Simulation summary

| crystal | symmetry | case | functional | result | experiment |
|---|---|---|---|---|---|
| Ag₂SnSiTe₄ | Ama2 | - | DFT (PBEsol) | DOS within ~0.4 eV of E_F 0.214 states/eV per atom; E − E(Fmm2 ordering) 79.50 meV/atom | - |
| HfTiTa₂Si₈ | P2 | - | LAK | DOS within ~0.4 eV of E_F 0.246 states/eV per atom | - |
| ZrTiSi4 | P-1 | +4.5% shear strain between [100] and [010] | N12-SX | DOS within ~0.4 eV of E_F 0.235 states/eV per atom | - |
| NaLi3PtO4 | P1 | Cm order with 54% unlike pairs | DFT (PBEsol) | DOS within ~0.4 eV of E_F 0.677 states/eV per atom; total energy with respect to the Cm configuration with 58% unlike-atom pairs 51.57 meV/atom | - |
| Ni₁₂AlP₃ | P4/mmm | - | DFT-LDA | DOS within ~0.4 eV of E_F 0.739 states/eV per atom | - |
| SnSi₄C | P3m1 | -3% biaxial strain in the (0001) plane, other dimensions held | r2SCAN+rVV10 | DOS within ~0.4 eV of E_F 0.229 states/eV per atom; energy relative to the unstrained structure 16.91 meV/atom; mean in-plane stress σ_∥ (positive = tensile) -5.472 GPa | - |
| Hf₃Co₈Cu | R3m | - | rMS-RPBEl | DOS within ~0.4 eV of E_F 0.868 states/eV per atom; spin polarization near the Fermi level -30.93 %; maximum spin magnetic moment on a single atom 1.302 μB | - |
| NbVMo4 | P21/m | - | r2SCAN meta-GGA | DOS within ~0.4 eV of E_F 0.543 states/eV per atom | - |
| FeBr₂ | C2/m | on the lattice of MnBr2 | optB86b-vdW | DOS within ~0.4 eV of E_F 1.011 states/eV per atom; maximum spin magnetic moment on a single atom 3.448 μB | unstrained FeBr2 (CdI2 type, P-3m1): ordered moment = 4.4 μB (for Fe, extrapolated to 0 K) |
| Y₃TiAl₂O₉ | P3̄m1 | on the lattice of La3TiAl2O9 | r2SCAN meta-GGA | DOS within ~0.4 eV of E_F 0.258 states/eV per atom; spin polarization near the Fermi level 69.60 %; maximum spin magnetic moment on a single atom 0.586 μB | - |
| La5Cd2Sn | I4/mcm | -3.6% biaxial strain in the (001) plane | HSE06 hybrid DFT | DOS within ~0.4 eV of E_F 1.085 states/eV per atom; energy relative to the unstrained structure 13.08 meV/atom; mean in-plane stress σ_∥ (positive = tensile) -1.006 GPa | - |
| MnCoPt₆ | P4mm | - | HSE06 hybrid DFT | DOS within ~0.4 eV of E_F 0.516 states/eV per atom; maximum spin magnetic moment on a single atom 4.309 μB | - |
| MgCoPtIn | P4/mmm | - | r2SCAN-L | DOS within ~0.4 eV of E_F 0.645 states/eV per atom | - |
| NbZrW₂C₄ | Imma | Imma order with 46% unlike pairs | DFT (PBEsol) | DOS within ~0.4 eV of E_F 0.351 states/eV per atom; E − E(P2/m ordering) -0.151 meV/atom | - |
| LaFe4Al8 | I4/mmm | spins ferromagnetic | OFR2 | DOS within ~0.4 eV of E_F 0.554 states/eV per atom; spin polarization near the Fermi level -38.40 %; maximum spin magnetic moment on a single atom 1.694 μB | - |
| Hf₄SnSe₆Te₄ | P3m1 | - | r2SCAN+rVV10 | DOS within ~0.4 eV of E_F 0.153 states/eV per atom | - |